Calculated properties

## B2V [P6/mmm], cell parameters taken from TaB2
PBEsol results
θD from the mean sound velocity: 906.5 K
expt.: unstrained B2V (P6/mmm): Debye temperature 880 K

## B2NP [P3m1], +3.6% shear deformation between [11-20] and [1-100]
PBEsol results
transverse sound velocity vt of the polycrystalline aggregate: 7.650 km/s
θD from the mean sound velocity: 1219 K

## wurtzite GaN [P63mc], -2% biaxial strain in the (0001) plane
PBEsol results
lattice parameter a: 3.119 Å
cell parameter along the c axis: 5.239 Å
ρ: 6.300 g cm⁻³
mean NN distance: 1.923 Å
shortest Ga–neighbor distance in the first coordination shell: 1.923 Å
longest Ga–neighbour distance in the first coordination sphere: 1.945 Å
expt.: unstrained GaN (P63mc): a = 3.18, c = 5.17 Å; unstrained GaN (wurtzite, P63mc): density 6.1 g/cm³ (300 K)

## YNiSb [F-43m], at 3 GPa
PBEsol+SOC results
calculated direct band gap: 1.246 eV

## nickeline (AsNi)
r2SCAN results
DOS within ~0.2 eV of EF: 0.486 states/eV per atom
ħω_p (directional average): 6.630 eV
unscreened plasma energy in the basal plane: 6.522 eV
Drude plasma energy ħω_p along the c axis: 6.841 eV
direction-averaged ρλ: 8.646 10⁻¹⁶ Ω m²
resistivity–mean free path product in the basal plane: 9.058 10⁻¹⁶ Ω m²

## L12 HfIr3, biaxially strained by +2.4% in the (001) plane, cell otherwise fixed
PBEsol results
DOS within ~0.2 eV of EF: 0.728 states/eV per atom
average Fermi velocity: 4.798 10⁵ m/s
ħω_p (directional average): 5.865 eV
unscreened plasma energy in the basal plane: 5.774 eV
Drude plasma energy ħω_p along the c axis: 6.043 eV
direction-averaged ρλ: 8.124 10⁻¹⁶ Ω m²

## CuMgO2 [P-4m2]
PBEsol results
remark: doubtful
DOS within ~0.2 eV of EF: 0.208 states/eV per atom
spin polarization near EF: 41.65 %

## epsilon-HfH2 [I4/mmm], -0.8% biaxial strain in the (001) plane
LDA results
DOS within ~0.2 eV of EF: 0.180 states/eV per atom
average Fermi velocity: 4.789 10⁵ m/s
ħω_p (directional average): 4.044 eV
unscreened plasma energy in the basal plane: 3.990 eV
Drude plasma energy ħω_p along the c axis: 4.150 eV
direction-averaged ρλ: 18.16 10⁻¹⁶ Ω m²